First-principles data

- MnNa₂SiO₄ (space group Pc, no. 7), temp. 600 K: r2SCAN+U median free path (heat carriers) 20 nm, median speed (heat carriers) 3.2 km/s, median lifetime (heat carriers) 5.1 ps